DFT results

According to PBEsol+SOC, AcFeO6I [P312] has a calculated direct gap Eg,dir of 0.582 eV.